{"compound": "monoclinic Cd2Al3GaTe8", "space_group": "No. 5", "method": "PBEsol0", "calculated bandgap energy [eV]": 2.99}
{"compound": "PdSn", "space_group": "P6/mmm", "method": "DFT (LDA)", "calculated bandgap energy [eV]": 0.00, "experiment": "PdSn (B31, Pnma): band gap 0 eV (a metal, no gap)"}
{"compound": "rhombohedral AuRhO2", "space_group": "No. 166", "system": "sheared by +1.8% between the [1-100] and [0001] axes", "method": "hybrid DFT (HSE06)", "calculated bandgap energy [eV]": 1.71}
{"compound": "cubic Ag4SbBi", "space_group": "No. 216", "method": "r2SCAN+SOC", "calculated bandgap energy [eV]": 0.00}
{"compound": "cubic NaCaHfNbO6", "space_group": "No. 216", "method": "HSE06@PBE", "calculated bandgap energy [eV]": 4.44}
{"compound": "orthorhombic Co4RhNiAl6", "space_group": "No. 44", "system": "uniaxial strain ∥ [001]: +1%", "method": "DFT (r2SCAN)", "calculated bandgap energy [eV]": 0.00}
{"compound": "rhombohedral AuSbO2", "space_group": "No. 166", "system": "under biaxial strain of -2% in the (0001) plane", "method": "WC", "calculated bandgap energy [eV]": 0.00}
{"compound": "rhombohedral Ba2IrAu", "space_group": "No. 160", "method": "mTASK", "calculated bandgap energy [eV]": 0.00}
{"compound": "tetragonal silicon(IV) oxide (SiO2)", "space_group": "No. 141", "method": "HSE06@PBE", "calculated bandgap energy [eV]": 8.18, "experiment": "SiO2 (quartz, P3121): band gap 9.0 eV (approximate)"}
{"compound": "tetragonal MgPdAu6", "space_group": "No. 139", "system": "under biaxial strain of -1.6% in the (001) plane", "method": "BLYP", "calculated bandgap energy [eV]": 0.00}
{"compound": "tetragonal Ga5AsSb4", "space_group": "No. 82", "system": "under biaxial strain of +0.75% in the (110) plane", "method": "DFT (PBEsol)", "calculated bandgap energy [eV]": 0.00, "experiment": "unstrained GaAs0.2Sb0.8 (alloy, F-43m): band gap 0.68 eV (polycrystal, 300 K, optical)"}
{"compound": "Ag3Al5", "space_group": "Cm", "system": "+2% biaxial strain in the (001) plane", "method": "r2SCAN+D3(BJ)-ATM+SOC", "calculated bandgap energy [eV]": 0.00}
{"compound": "triclinic SrLaZnNbO6", "space_group": "No. 1", "method": "DFT (PBEsol)", "calculated bandgap energy [eV]": 3.21}
{"compound": "orthorhombic TiNbRu2Co2", "space_group": "No. 44", "system": "under biaxial strain of +1.5% in the (010) plane", "method": "hybrid DFT (HSE06)", "calculated bandgap energy [eV]": 0.00}
{"compound": "tetragonal Ag2HgGeS4", "space_group": "No. 121", "method": "evGW@r2SCAN", "calculated bandgap energy [eV]": 1.25}
{"compound": "trigonal SnSi3CGe3", "space_group": "No. 156", "method": "SCAN+rVV10", "calculated bandgap energy [eV]": 0.00}
{"compound": "trigonal AuAgCu6In4", "space_group": "No. 156", "method": "hybrid DFT (HSE06)", "calculated bandgap energy [eV]": 0.00}
{"compound": "tetragonal TiNi2Pd2Cu3", "space_group": "No. 99", "method": "DFT (PBEsol)", "calculated bandgap energy [eV]": 0.00}
{"compound": "RbK7O4", "space_group": "Imm2", "method": "DFT (r2SCAN)", "calculated bandgap energy [eV]": 0.90}
{"compound": "NiAuPd3In", "space_group": "P-6m2", "method": "TM", "calculated bandgap energy [eV]": 0.00}
{"compound": "tetragonal NaInGa4Se8", "space_group": "No. 111", "system": "at the lattice parameters of CuInGa4Se8", "method": "PBEsol0", "calculated bandgap energy [eV]": 2.22}
{"compound": "monoclinic Sn5S2SeTe2", "space_group": "No. 12", "method": "DFT (PBEsol)", "calculated bandgap energy [eV]": 0.00}
{"compound": "RuO4", "space_group": "C2/c", "system": "at 3 GPa", "method": "GW (G0W0 from r2SCAN)", "calculated bandgap energy [eV]": 4.28}
{"compound": "monoclinic C2H12Ga2N2", "space_group": "No. 14", "system": "at 8 GPa", "method": "DSH", "calculated bandgap energy [eV]": 6.70}